Calculated properties

- vacancy-compensated Sc-doped Pca2₁ HfO2, Sc on 12.5% of cation sites and vacancies on 3.12% of O sites, single-domain (001) epitaxial film at 0% in-plane biaxial strain, single Hf28Sc4O62 SQS, 1 ∥ long axis, 3 ∥ polarization defined relative to the fluorite phase: DFT-r2SCAN (remark: not checked against measurements) stiffness coefficient C44 81 GPa, stiffness coefficient C55 72 GPa, stiffness coefficient C66 110 GPa
- polar orthorhombic (Pca21) HfO2 with Sr on 6.25% of the cation sites and Mo on 6.25% of the cation sites, stress-free, one quasi-random Hf28Sr2Mo2O64 cell, single domain, axis 1 the long one and 3 along the polarization as counted from fluorite: DFT-HSE06 (remark: not checked against measurements) stiffness coefficient C44 77 GPa, stiffness coefficient C55 51 GPa, stiffness coefficient C66 93 GPa